Computed values

trigonal GeSi$_3$O$_8$ in #149 by MACE-MPA-0 (machine-learned potential) => ΔE vs. P3 order -0.590 meV/atom